First-principles data

r²SCAN run on wurtzite carborundum, started as wurtzite finished: ΔE (vs. Pmma phase) = -901.6 meV/atom